First-principles data

[r2SCAN] RhNbO4 (space group P2/c): average volume per atom = 11.0 Å³ per atom